DFT results

## Co1 Fe1 Pt1 Ti1 (P4mm), uniaxial strain ∥ [110]: +3%
PET-OMat-S (machine-learned potential) results
atomic volume: 13.8 Å3/atom

## SnV3Ge4 (P-43m)
DFT (r2SCAN) results
ΔHf: 0.68 eV per atom

## K2PtC2 (P-3m1)
GW (G0W0 from PBE) results
theoretical min. direct gap: 1.552 eV

## germanium(II) sulfide, isolated sheet
hybrid DFT (HSE06) results
ionisation energy: 4.78 eV

## MgSnZn2O4 (P-42m)
DFT-PBE results
remark: doubtful
average electron effective mass: 0.43 m0

## Br1 Cs2 I1 (P4/mmm)
PET-MAD-S 1.6 (machine-learned potential) results
ΔHf: -2.02 eV per atom

## diamond (carbon), (001) biaxial strain, ε∥ = -1.5%, ε⊥ = 0
PBE+D4 results
average electron effective mass: 0.40 m0
experiment: unstrained C (diamond, Fd-3m): electron mass 0.386 m_e (single crystal, conductivity, time-resolved cyclotron resonance)

## Ag1 La1 O1 Se1 (I4₁md)
BLYP results
theoretical min. direct gap: 1.351 eV